{"compound": "gas-phase ion-pair formation e⁻ + Nb(O)H(OiPr)2 → Nb(O)H(OiPr)⁻ + OiPr⁺ (rearranged) + e⁻", "method": "r²SCAN-D4//ωB97X-D3(BJ)", "remark": "not checked against measurements; a ground state's spin is unsure", "thermodynamic threshold (T = 0 K) [eV]": 9.42}
{"compound": "the gas-phase dissociative electron attachment e⁻ + NiH(iPr-amd) → Ni(iPr-amd) + H⁻", "system": "iPr-amd: N,N'-diisopropylacetamidinato", "method": "B2GP-PLYP-D3(BJ)//ωB97X-D3(BJ)", "remark": "not checked against measurements", "thermodynamic threshold (T = 0 K) [eV]": 1.54}
{"compound": "gas-phase dissociative electron attachment e⁻ + IrCp(NCMe) → Ir(NCMe) + Cp⁻", "system": "NCMe: acetonitrile", "method": "r²SCAN-D4//ωB97X-D3(BJ)", "remark": "not checked against measurements", "thermodynamic threshold (T = 0 K) [eV]": 3.02}
{"compound": "gas-phase dissociative ionization e⁻ + MgPhCl → MgCl⁺ + Ph + 2 e⁻", "method": "PBE0-D3(BJ)//ωB97X-D3(BJ)", "remark": "not checked against measurements", "thermodynamic threshold (T = 0 K) [eV]": 10.73}
{"compound": "gas-phase dissociative ionization e⁻ + MnCp(CO)2(N2) → MnCp(CO)2⁺ + N2 + 2 e⁻", "method": "PBE0-D3(BJ)//ωB97X-D3(BJ)", "remark": "a ground state's spin is unsure", "thermodynamic threshold (T = 0 K) [eV]": 7.61}
{"compound": "gas-phase dissociative ionization e⁻ + ScCl2(NEt2) → ScCl2⁺ + NEt2 + 2 e⁻", "method": "CCSD(T)//ωB97X-D3(BJ)", "remark": "not checked against measurements", "thermodynamic threshold (T = 0 K) [eV]": 11.31}
{"compound": "gas-phase electron-impact dissociative ionization of YCl3(THF) to YCl2(THF)⁺ + Cl, with 2 electrons outgoing", "system": "thf: tetrahydrofuran", "method": "B2GP-PLYP-D3(BJ)//ωB97X-D3(BJ)", "remark": "not checked against measurements", "thermodynamic threshold (T = 0 K) [eV]": 10.93}
{"compound": "the gas-phase dissociative ionization e⁻ + MgCp(NHMe) → Mg(NHMe)⁺ + Cp + 2 e⁻", "method": "CCSD(T)//ωB97X-D3(BJ)", "remark": "not checked against measurements", "thermodynamic threshold (T = 0 K) [eV]": 10.65}
{"compound": "gas-phase dissociative electron attachment e⁻ + Sc(NH2)(OEt)2 → Sc(OEt)2 + NH2⁻", "method": "PBE0-D3(BJ)//ωB97X-D3(BJ)", "remark": "not checked against measurements", "thermodynamic threshold (T = 0 K) [eV]": 3.55}
{"compound": "gas-phase dissociative electron attachment e⁻ + AlMe3(py) → AlMe2(py) + CH3⁻", "system": "py: pyridine", "method": "CCSD(T)//ωB97X-D3(BJ)", "remark": "not checked against measurements", "thermodynamic threshold (T = 0 K) [eV]": 3.10}
{"compound": "gas-phase ion-pair formation e⁻ + SeMe(tBu) → Se(tBu)⁻ + CH3⁺ + e⁻", "method": "PBE0-D3(BJ)//ωB97X-D3(BJ)", "remark": "not checked against measurements", "thermodynamic threshold (T = 0 K) [eV]": 10.81}
{"compound": "gas-phase ion-pair formation e⁻ + SeH(NMe2) → SeH⁻ + NMe2⁺ (rearranged) + e⁻", "method": "CCSD(T)//ωB97X-D3(BJ)", "remark": "not checked against measurements", "thermodynamic threshold (T = 0 K) [eV]": 5.66}
{"compound": "gas-phase dissociative electron attachment e⁻ + Se(NEtMe)2 → Se(NEtMe)⁻ + NEtMe", "method": "ωB97M-V//ωB97X-D3(BJ)", "remark": "not checked against measurements", "thermodynamic threshold (T = 0 K) [eV]": 0.30}
{"compound": "gas-phase dissociative electron attachment e⁻ + InBr3(NHMe2) → InBr2(NHMe2) + Br⁻", "method": "CCSD(T)//ωB97X-D3(BJ)", "remark": "not checked against measurements", "thermodynamic threshold (T = 0 K) [eV]": 0.28}
{"compound": "gas-phase ion-pair formation e⁻ + TiCl3(Me-amd) → TiCl3⁻ + Me-amd⁺ (rearranged) + e⁻", "system": "Me-amd: N,N'-dimethylacetamidinato", "method": "r²SCAN-D4//ωB97X-D3(BJ)", "remark": "not checked against measurements", "thermodynamic threshold (T = 0 K) [eV]": 10.06}
{"compound": "dissociative electron capture by isolated Sc(tBu)Cl2 molecules forming ScCl2⁻ plus the tert-butyl radical", "method": "ωB97M-V//ωB97X-D3(BJ)", "remark": "not checked against measurements", "thermodynamic threshold (T = 0 K) [eV]": 1.01}